Computed values

r2SCAN gives V2W (P-3m1, No. 164) an electric field gradient (EFG) V_zz at vanadium nuclei of 0.48 ×10²¹ V/m², a η_Q(V) of 0.00, a V quadrupolar coupling constant C_Q (absolute value) of 0.599 MHz, a highest V NQR frequency of 0.128 MHz, an electric field gradient (EFG) V_zz at tungsten nuclei of -8.94 ×10²¹ V/m² and a η_Q(W) of 0.00.
r2SCAN+rVV10 predicts that Tl2PbTcBr8 (P2/m, No. 10) has an electric field gradient (EFG) V_zz at thallium nuclei of 10.7 ×10²¹ V/m², a η_Q(Tl) of 0.20, an electric field gradient (EFG) V_zz at lead nuclei of 17.9 ×10²¹ V/m², a η_Q(Pb) of 0.61, an electric field gradient (EFG) V_zz at technetium nuclei of -4.60 ×10²¹ V/m² and a η_Q(Tc) of 0.13.
r2SCAN+rVV10 predicts that Rb2ThI4Cl2 (C2/m, No. 12) has an electric field gradient (EFG) V_zz at rubidium nuclei of -1.44 ×10²¹ V/m², a η_Q(Rb) of 0.55, a Rb quadrupolar coupling constant C_Q (absolute value) of 4.64 MHz, a highest Rb NQR frequency of 2.43 MHz, an electric field gradient (EFG) V_zz at thorium nuclei of -30.1 ×10²¹ V/m² and a η_Q(Th) of 0.07.
r2SCAN+U predicts that Mn3Nb(PO4)6 (R3, No. 146) has an electric field gradient (EFG) V_zz at niobium nuclei of 0.04 ×10²¹ V/m², a η_Q(Nb) of 0.00, a Nb quadrupolar coupling constant C_Q (absolute value) of 0.340 MHz and a highest Nb NQR frequency of 0.057 MHz.
r2SCAN gives Er3FeSi3 (C2/m, No. 12) an electric field gradient (EFG) V_zz at iron nuclei of -2.76 ×10²¹ V/m² and a η_Q(Fe) of 0.59.
r2SCAN predicts that CrFeRh4Ga2 (P4/mmm, No. 123) has an electric field gradient (EFG) V_zz at rhodium nuclei of 1.19 ×10²¹ V/m² and a η_Q(Rh) of 0.23.
r2SCAN predicts that Ba6Re2ON6 (R-3) has an electric field gradient (EFG) V_zz at barium nuclei of 7.11 ×10²¹ V/m², a η_Q(Ba) of 0.88, a Ba quadrupolar coupling constant C_Q (absolute value) of 40.6 MHz, a highest Ba NQR frequency of 22.8 MHz, an electric field gradient (EFG) V_zz at rhenium nuclei of 72.8 ×10²¹ V/m² and a η_Q(Re) of 0.00.
r2SCAN predicts that SrCuSeF (P4/nmm, No. 129) has an electric field gradient (EFG) V_zz at strontium nuclei of 1.05 ×10²¹ V/m², a η_Q(Sr) of 0.00, a Sr quadrupolar coupling constant C_Q (absolute value) of 7.75 MHz, a highest Sr NQR frequency of 1.29 MHz, an electric field gradient (EFG) V_zz at copper nuclei of 0.039 ×10²¹ V/m² and a η_Q(Cu) of 0.00.
r2SCAN gives Rh5Ga2P (Pbam, No. 55) an electric field gradient (EFG) V_zz at gallium nuclei of 6.64 ×10²¹ V/m², a η_Q(Ga) of 0.12, a Ga quadrupolar coupling constant C_Q (absolute value) of 27.5 MHz, a highest Ga NQR frequency of 13.8 MHz, an electric field gradient (EFG) V_zz at phosphorus nuclei of 4.66 ×10²¹ V/m² and a η_Q(P) of 0.31.
r2SCAN+rVV10 gives Cs3SbAt (C2/m) an electric field gradient (EFG) V_zz at antimony nuclei of 41.5 ×10²¹ V/m², a η_Q(Sb) of 0.04, a Sb quadrupolar coupling constant C_Q (absolute value) of 545 MHz, a highest Sb NQR frequency of 163 MHz, an electric field gradient (EFG) V_zz at astatine nuclei of -6.54 ×10²¹ V/m² and a η_Q(At) of 0.92.
r2SCAN+rVV10 predicts that RbZnInAs2 (C2/m, No. 12) has an electric field gradient (EFG) V_zz at rubidium nuclei of -3.22 ×10²¹ V/m², a η_Q(Rb) of 0.90, a Rb quadrupolar coupling constant C_Q (absolute value) of 10.4 MHz, a highest Rb NQR frequency of 5.85 MHz, an electric field gradient (EFG) V_zz at zinc nuclei of 4.00 ×10²¹ V/m² and a η_Q(Zn) of 0.54.
r2SCAN+U predicts that Ba2CuO2F2 (I4/mmm, No. 139) has an electric field gradient (EFG) V_zz at barium nuclei of -13.7 ×10²¹ V/m², a η_Q(Ba) of 0.00, a Ba quadrupolar coupling constant C_Q (absolute value) of 78.0 MHz, a highest Ba NQR frequency of 39.0 MHz, an electric field gradient (EFG) V_zz at copper nuclei of -5.11 ×10²¹ V/m² and a η_Q(Cu) of 0.00.
r2SCAN gives YNi4ZnSn2 (R-3m, No. 166) an electric field gradient (EFG) V_zz at tin nuclei of 9.87 ×10²¹ V/m² and a η_Q(Sn) of 0.00.
r2SCAN gives BaCuAl6 (P4/mmm, No. 123) an electric field gradient (EFG) V_zz at barium nuclei of 3.89 ×10²¹ V/m², a η_Q(Ba) of 0.00, a Ba quadrupolar coupling constant C_Q (absolute value) of 22.2 MHz, a highest Ba NQR frequency of 11.1 MHz, an electric field gradient (EFG) V_zz at copper nuclei of 0.43 ×10²¹ V/m² and a η_Q(Cu) of 0.00.
r2SCAN+U predicts that Be3Mn4Si3O12S (P-43n, No. 218) has an electric field gradient (EFG) V_zz at beryllium nuclei of -0.008 ×10²¹ V/m², a η_Q(Be) of 0.07, a Be quadrupolar coupling constant C_Q (absolute value) of 0.011 MHz, a highest Be NQR frequency of 0.005 MHz, an electric field gradient (EFG) V_zz at manganese nuclei of -1.33 ×10²¹ V/m² and a η_Q(Mn) of 0.00.
r2SCAN gives Ba5Yb8Zn4O21 (I4/m, No. 87) an electric field gradient (EFG) V_zz at zinc nuclei of 3.97 ×10²¹ V/m², a η_Q(Zn) of 0.36, a Zn quadrupolar coupling constant C_Q (absolute value) of 11.7 MHz and a highest Zn NQR frequency of 3.43 MHz.
r2SCAN gives Ni2RhSn4 (R-3m, No. 166) an electric field gradient (EFG) V_zz at nickel nuclei of -2.57 ×10²¹ V/m², a η_Q(Ni) of 0.00, a Ni quadrupolar coupling constant C_Q (absolute value) of 10.1 MHz, a highest Ni NQR frequency of 5.03 MHz, an electric field gradient (EFG) V_zz at rhodium nuclei of -9.30 ×10²¹ V/m² and a η_Q(Rh) of 0.00.
r2SCAN predicts that Mg3Ni8Sn (R3m, No. 160) has an electric field gradient (EFG) V_zz at tin nuclei of 1.60 ×10²¹ V/m² and a η_Q(Sn) of 0.00.
r2SCAN+rVV10 gives C22H28I2N4Ni (P-1, No. 2) an electric field gradient (EFG) V_zz at nickel nuclei of -10.7 ×10²¹ V/m², a η_Q(Ni) of 0.99, a Ni quadrupolar coupling constant C_Q (absolute value) of 41.8 MHz, a highest Ni NQR frequency of 24.1 MHz, an electric field gradient (EFG) V_zz at iodine nuclei of 52.8 ×10²¹ V/m² and a η_Q(I) of 0.25.
r2SCAN+U predicts that MnSc2O4 (Fd-3m, No. 227) has an electric field gradient (EFG) V_zz at manganese nuclei of 0.00 ×10²¹ V/m², an electric field gradient (EFG) V_zz at scandium nuclei of -1.79 ×10²¹ V/m², a η_Q(Sc) of 0.00, a Sc quadrupolar coupling constant C_Q (absolute value) of 9.53 MHz, a highest Sc NQR frequency of 2.04 MHz and an electric field gradient (EFG) V_zz at oxygen nuclei of 2.12 ×10²¹ V/m².
r2SCAN predicts that LaGaAl2 (Ama2, No. 40) has an electric field gradient (EFG) V_zz at lanthanum nuclei of 1.21 ×10²¹ V/m², a η_Q(La) of 1, a La quadrupolar coupling constant C_Q (absolute value) of 6.03 MHz, a highest La NQR frequency of 1.15 MHz, an electric field gradient (EFG) V_zz at gallium nuclei of -1.79 ×10²¹ V/m² and a η_Q(Ga) of 0.64.
r2SCAN predicts that CsLaW2O8 (C2/c) has an electric field gradient (EFG) V_zz at cesium nuclei of 4.97 ×10²¹ V/m², a η_Q(Cs) of 0.62, a Cs quadrupolar coupling constant C_Q (absolute value) of 0.412 MHz, a highest Cs NQR frequency of 0.085 MHz, an electric field gradient (EFG) V_zz at lanthanum nuclei of -8.39 ×10²¹ V/m² and a η_Q(La) of 0.71.
r2SCAN+rVV10 gives CuAu-ordered copper aluminum diselenide an electric field gradient (EFG) V_zz at copper nuclei of -2.34 ×10²¹ V/m², a η_Q(Cu) of 0.00, a Cu quadrupolar coupling constant C_Q (absolute value) of 12.4 MHz, a highest Cu NQR frequency of 6.22 MHz, an electric field gradient (EFG) V_zz at aluminum nuclei of 0.33 ×10²¹ V/m² and a η_Q(Al) of 0.00.
r2SCAN predicts that Ag2Ga10Sn (Fmmm) has an electric field gradient (EFG) V_zz at silver nuclei of -6.47 ×10²¹ V/m², a η_Q(Ag) of 0.01, an electric field gradient (EFG) V_zz at tin nuclei of -2.61 ×10²¹ V/m² and a η_Q(Sn) of 0.69.